- tetragonal Lu7Pt16Cu8Be in P4/mmm: r2SCAN bulk modulus 175 GPa
- orthorhombic RaNi2P4 in Immm: r2SCAN bulk modulus 104 GPa
- trigonal RbLa3Hf4Ta2Te2O24 in P-3: r2SCAN bulk modulus 91 GPa
- monoclinic Na2Li2Sr2CaSi2N6 in Cm: r2SCAN bulk modulus 67 GPa
- hexagonal AlHf2TaN4 in P6_3mc: r2SCAN bulk modulus 251 GPa
- Na3VSe4 in I-42d: r2SCAN+rVV10 bulk modulus 27 GPa
- Hf5Zr2N2 in C2/m: r2SCAN bulk modulus 142 GPa
- triclinic MnW4(NO)(N3)23 in P1: r2SCAN+rVV10 bulk modulus 15 GPa
- rhombohedral CuZnScO3 in R3m: r2SCAN bulk modulus 150 GPa
- Mg7Co2O9 in Fm-3m: r2SCAN+U bulk modulus 172 GPa
- hexagonal ErTa7O19 in P-6c2: r2SCAN bulk modulus 202 GPa
- VSbO5 in Pnma: r2SCAN+U+rVV10 bulk modulus 67 GPa
- NaLiRh5CuAu4In20 in Cm: r2SCAN bulk modulus 85 GPa
- Hg5Cd5Te2S8 in P-4: r2SCAN+rVV10 bulk modulus 57 GPa
- monoclinic Sc4GeTe4 in C2/m: r2SCAN+rVV10 bulk modulus 51 GPa
- MnP2O7 in P-1: r2SCAN+U bulk modulus 82 GPa
- PdPt3Pb4 in P-3m1: r2SCAN bulk modulus 103 GPa
- Ti2Co9Al in P4/mmm: r2SCAN bulk modulus 183 GPa
- Li3Zr16Zn29 in R32: r2SCAN bulk modulus 105 GPa
- tetragonal LiPt3 in I4/mmm: r2SCAN bulk modulus 199 GPa
- monoclinic Rb4Cu8ScGa11O24 in P2/m: r2SCAN bulk modulus 148 GPa
- triclinic Al3TaO7 in P-1: r2SCAN bulk modulus 225 GPa
- MnP-type PdSn: r2SCAN bulk modulus 108 GPa
- monoclinic CsMg5H11 in P2_1: r2SCAN+rVV10 bulk modulus 28 GPa
- hexagonal Pt2ZrIn in P6_3/mmc: r2SCAN bulk modulus 177 GPa
- cubic Ta6RhGa in Pm-3: r2SCAN bulk modulus 215 GPa
- Zr2Ta2C3 in R-3m: r2SCAN bulk modulus 244 GPa
- tetragonal Mg3TaN4 in I4/mmm: r2SCAN bulk modulus 185 GPa
- monoclinic CaScHf3N5 in C2/m: PBEsol bulk modulus 224 GPa
- ScTiC in F-43m: PBEsol bulk modulus 111 GPa
- rhombohedral K2Y3Cu4Sn4 in R-3m: r2SCAN+rVV10 bulk modulus 23 GPa
- tetragonal Nb16N17 in I-4m2: r2SCAN bulk modulus 330 GPa